Simulation summary

With PBEsol+DMFT, we obtain for zirconium on the hafnium site (Zr_Hf) in Co₃MnHf₂ (P6₃/mmc) (1 in 12) (remark: not the ground state) a largest lasting moment of a d shell in the paramagnet of 1.823 μB and a largest instantaneous moment of a d shell of 2.631 μB. Calculations on magnesium on the bismuth site (Mg_Bi) in mullite-type Fe₄Bi₂O₉ (1 in 4) with PBEsol+DMFT (remark: not the ground state) yield a largest lasting moment of a d shell in the paramagnet of 4.622 μB and a largest instantaneous moment of a d shell of 4.659 μB. Calculations on B substituting for N in Sr3MnN3 (P63/m) (1 in 12) with PBEsol+DMFT yield a largest lasting moment of a d shell in the paramagnet of 2.006 μB and a largest instantaneous moment of a d shell of 2.457 μB. Calculations on NiRu₃La₂ (R3̄m) with PBEsol+DMFT yield a largest lasting moment of a d shell in the paramagnet of 0.172 μB, a largest instantaneous moment of a d shell of 1.563 μB and a mass enhancement of the quasiparticles of 1.252. Calculations on zinc on the iron site (Zn_Fe) (11-fold site) in Fe₆MgP₄ (P6̄m2) (16.7% Zn) with PBEsol+DMFT yield a largest lasting moment of a d shell in the paramagnet of 0.553 μB and a largest instantaneous moment of a d shell of 1.776 μB. Calculations on ruthenium on the manganese site (Ru_Mn) in full-Heusler GaMnCo₂ (1 in 8) with PBEsol+DMFT yield a largest lasting moment of a d shell in the paramagnet of 3.340 μB and a largest instantaneous moment of a d shell of 3.543 μB. Calculations on a (0001) film of Ru2Co5 (about 14 Å thick ({111} on the underlying cubic axes), with Cu for the outermost Ru) with PBEsol+DMFT yield a largest lasting moment of a d shell in the paramagnet of 0.977 μB, a largest instantaneous moment of a d shell of 1.661 μB and a mass enhancement of the quasiparticles of 2.450. Calculations on Co7Ga (Fm-3m) with PBEsol+DMFT yield a largest lasting moment of a d shell in the paramagnet of 0.799 μB and a largest instantaneous moment of a d shell of 1.663 μB. With PBEsol+DMFT, we obtain for oxygen on the nitrogen site (O_N) (next to 1 Nb, 3 Ta and 2 V) in VNbTa₂N₄ (Pmm2) (1 in 16) a largest lasting moment of a d shell in the paramagnet of 0.113 μB and a largest instantaneous moment of a d shell of 1.692 μB. With PBEsol+DMFT, we obtain for Fe3PdPtNi2 (P-1) a largest lasting moment of a d shell in the paramagnet of 2.453 μB and a largest instantaneous moment of a d shell of 2.722 μB. With PBEsol+DMFT, we obtain for ruthenium on the yttrium site (Ru_Y) in BiY₂O₂ (I4/mmm) (1 in 10) a largest lasting moment of a d shell in the paramagnet of 1.873 μB and a largest instantaneous moment of a d shell of 2.091 μB. With PBEsol+DMFT, we obtain for Ir₃Fe₂ (R3̄m) a largest lasting moment of a d shell in the paramagnet of 1.938 μB, a largest instantaneous moment of a d shell of 2.476 μB and a mass enhancement of the quasiparticles of 3.316.